Computed values

At the r2SCAN+rVV10 with HSE06 band edges level, tetragonal NbO2 (100) deposited on rhombohedral CuInO2 (01-12) shows a band offset VBM(NbO2) − VBM(CuInO2) of 0.52 eV and a band offset CBM(NbO2) − CBM(CuInO2) of 0.35 eV.
At the r2SCAN+rVV10 with HSE06 band edges level, tetragonal Bi2O2Se (101) deposited on monoclinic LuNbO4 (010) shows a band offset VBM(Bi2O2Se) − VBM(LuNbO4) of 3.72 eV.
At the r2SCAN+rVV10 with HSE06 band edges level, R3m InGaZnO4(11-20) on R-3 In6WO12(11-20) shows a band offset VBM(InGaZnO4) − VBM(In6WO12) of 0.40 eV and a band offset CBM(InGaZnO4) − CBM(In6WO12) of -0.33 eV.
According to r2SCAN+rVV10 with HSE06 band edges, trigonal La2O2S (0001) deposited on tetragonal Ca4As2O (101) has a band offset VBM(La2O2S) − VBM(Ca4As2O) of -2.10 eV and a band offset CBM(La2O2S) − CBM(Ca4As2O) of 0.12 eV.
According to r2SCAN+rVV10 with HSE06 band edges, cubic NaF (100) deposited on trigonal MgBr2 (0001) has a band offset VBM(NaF) − VBM(MgBr2) of -0.71 eV and a band offset CBM(NaF) − CBM(MgBr2) of 2.67 eV.
At the r2SCAN+rVV10 with dielectric-dependent hybrid r2SCAN band edges level, P-4m2 Ga2AsP(112) [zincblende (110)] on Fd-3m Ge(110), fit 2 (remark: not checked against measurements) shows a band offset VBM(Ga2AsP) − VBM(Ge) of -0.82 eV and a band offset CBM(Ga2AsP) − CBM(Ge) of 0.42 eV.
At the r2SCAN+rVV10 with HSE06 band edges level, tetragonal Ga2AsP (112) [zincblende (110)] deposited on tetragonal BaSrTi2O6 (100) [perovskite (110)] shows a band offset VBM(Ga2AsP) − VBM(BaSrTi2O6) of 3.21 eV and a band offset CBM(Ga2AsP) − CBM(BaSrTi2O6) of 1.66 eV.
At the r2SCAN+rVV10 with dielectric-dependent hybrid r2SCAN band edges level, I-42d ZnGeAs2(101) on I-42d ZnSnP2(101), fit 3 (remark: not checked against measurements) shows a band offset VBM(ZnGeAs2) − VBM(ZnSnP2) of 0.45 eV and a band offset CBM(ZnGeAs2) − CBM(ZnSnP2) of -0.35 eV.
At the r2SCAN+rVV10 with HSE06 band edges level, rhombohedral Sr3P2O8 (0001) deposited on trigonal SiO2 (10-10) shows a band offset VBM(Sr3P2O8) − VBM(SiO2) of 0.43 eV and a band offset CBM(Sr3P2O8) − CBM(SiO2) of 0.10 eV.
At the r2SCAN+rVV10 with HSE06 band edges level, tetragonal AlGaAs2 (112) [zincblende (110)] deposited on tetragonal AlInAs2 (100) [zincblende (110)], fit 4 (remark: not checked against measurements) shows a band offset VBM(AlGaAs2) − VBM(AlInAs2) of -0.15 eV and a band offset CBM(AlGaAs2) − CBM(AlInAs2) of 0.20 eV.
According to r2SCAN+rVV10 with HSE06 band edges, cubic HfO2 (110) deposited on cubic KTaO3 (110) has a band offset VBM(HfO2) − VBM(KTaO3) of 0.79 eV and a band offset CBM(HfO2) − CBM(KTaO3) of 2.79 eV.
At the r2SCAN+rVV10 with HSE06 band edges level, zircon-type GdVO4 (100) deposited on wurtz-stannite AgCd2GaS4 (100) (remark: 4f levels left out) shows a band offset VBM(GdVO4) − VBM(AgCd2GaS4) of -2.29 eV and a band offset CBM(GdVO4) − CBM(AgCd2GaS4) of -0.05 eV.
At the r2SCAN+rVV10 with HSE06 band edges level, rhombohedral RbLaO2 (10-14) deposited on tetragonal CdZnTe2 (100) [zincblende (110)] shows a band offset VBM(RbLaO2) − VBM(CdZnTe2) of -0.65 eV and a band offset CBM(RbLaO2) − CBM(CdZnTe2) of 2.57 eV.
According to r2SCAN+rVV10 with HSE06 band edges, orthorhombic Ag2SO4 (011) deposited on cubic InP (110) has a band offset VBM(Ag2SO4) − VBM(InP) of -1.56 eV and a band offset CBM(Ag2SO4) − CBM(InP) of 0.22 eV.
At the r2SCAN+rVV10 with HSE06 band edges level, P42/nmc HfO2(001) on Pnma Ca2Si(001) shows a band offset VBM(HfO2) − VBM(Ca2Si) of -5.00 eV and a band offset CBM(HfO2) − CBM(Ca2Si) of 0.62 eV.
According to DFT-HSE06, tetragonal ZnSnAs2 (100) deposited on tetragonal ZnGeAs2 (100), fit 3 (remark: not checked against measurements) has a band offset VBM(ZnSnAs2) − VBM(ZnGeAs2) of 0.01 eV and a band offset CBM(ZnSnAs2) − CBM(ZnGeAs2) of -0.37 eV.
According to r2SCAN+rVV10 with HSE06 band edges, cubic ZrO2 (110) deposited on SiO2 (100) [I-42d] has a band offset VBM(ZrO2) − VBM(SiO2) of 0.61 eV and a band offset CBM(ZrO2) − CBM(SiO2) of -2.22 eV.
According to r2SCAN+rVV10 with HSE06 band edges, monoclinic ZrS3 (001) deposited on HfO2 (011) [Pbca] has a band offset VBM(ZrS3) − VBM(HfO2) of 0.32 eV and a band offset CBM(ZrS3) − CBM(HfO2) of -3.72 eV.
At the r2SCAN+rVV10 with HSE06 band edges level, Pmc21 AlInN2(010) [wurtzite (10-10)] on Pnma Sr2Si(100) shows a band offset VBM(AlInN2) − VBM(Sr2Si) of -1.25 eV and a band offset CBM(AlInN2) − CBM(Sr2Si) of 0.47 eV.
According to r2SCAN+rVV10 with HSE06 band edges, P63mc InN(11-20) on Pm-3m RbMnF3(100) has a band offset VBM(InN) − VBM(RbMnF3) of 1.03 eV and a band offset CBM(InN) − CBM(RbMnF3) of -3.77 eV.
According to r2SCAN+rVV10 with HSE06 band edges, cubic CoCr2O4 (100) deposited on cubic MgAl2O4 (100) has a band offset VBM(CoCr2O4) − VBM(MgAl2O4) of 1.95 eV and a band offset CBM(CoCr2O4) − CBM(MgAl2O4) of -1.46 eV.
At the r2SCAN+rVV10 level, tetragonal Ga2AsP (100) [zincblende (110)] deposited on tetragonal InGaP2 (112) [zincblende (110)], fit 3 (remark: not checked against measurements) shows a band offset VBM(Ga2AsP) − VBM(InGaP2) of 0.15 eV and a band offset CBM(Ga2AsP) − CBM(InGaP2) of 0.15 eV.
At the r2SCAN+rVV10 with HSE06 band edges level, orthorhombic SiSe2 (110) deposited on cubic ZnS (110) shows a band offset VBM(SiSe2) − VBM(ZnS) of 0.02 eV and a band offset CBM(SiSe2) − CBM(ZnS) of -0.72 eV.
According to r2SCAN+rVV10 with HSE06 band edges, rhombohedral B6P (01-12) deposited on orthorhombic AlGaN2 (010) [wurtzite (10-10)] has a band offset VBM(B6P) − VBM(AlGaN2) of 0.85 eV and a band offset CBM(B6P) − CBM(AlGaN2) of -0.34 eV.
At the r2SCAN+rVV10 with HSE06 band edges level, rock-salt MgO (100) deposited on rhombohedral InSe (0001) shows a band offset VBM(MgO) − VBM(InSe) of -0.79 eV and a band offset CBM(MgO) − CBM(InSe) of 4.78 eV.
According to r2SCAN+rVV10 with HSE06 band edges, cubic Bi4Si3O12 (100) deposited on tetragonal CaMoO4 (001) has a band offset VBM(Bi4Si3O12) − VBM(CaMoO4) of 0.70 eV.
At the r2SCAN+rVV10 with HSE06 band edges level, F-43m ZnS(110) on I41/a BaAu2O4(112) shows a band offset VBM(ZnS) − VBM(BaAu2O4) of 0.50 eV and a band offset CBM(ZnS) − CBM(BaAu2O4) of 0.90 eV.
At the r2SCAN+rVV10 with dielectric-dependent hybrid r2SCAN band edges level, F-43m AlAs(110) on P-4m2 InGaP2(100) [zincblende (110)], fit 2 (remark: not checked against measurements) shows a band offset VBM(AlAs) − VBM(InGaP2) of -0.28 eV and a band offset CBM(AlAs) − CBM(InGaP2) of 0.06 eV.
According to r2SCAN+rVV10 with HSE06 band edges, tetragonal BaHI (001) deposited on TiO2 (100) [P42/mnm] has a band offset VBM(BaHI) − VBM(TiO2) of 2.17 eV and a band offset CBM(BaHI) − CBM(TiO2) of 2.28 eV.
According to DFT-HSE06, cubic InAs (100) deposited on cubic InP (100), fit 2 has a band offset VBM(InAs) − VBM(InP) of 0.39 eV.
At the r2SCAN+rVV10 with HSE06 band edges level, orthorhombic CaZrO3 (100) deposited on rhombohedral BiFeO3 (11-20) shows a band offset VBM(CaZrO3) − VBM(BiFeO3) of -1.08 eV and a band offset CBM(CaZrO3) − CBM(BiFeO3) of 1.18 eV.
At the r2SCAN+rVV10 level, cubic CdS (100) deposited on tetragonal MgSiAs2 (001), fit 2 (remark: not checked against measurements) shows a band offset VBM(CdS) − VBM(MgSiAs2) of -0.75 eV and a band offset CBM(CdS) − CBM(MgSiAs2) of -0.68 eV.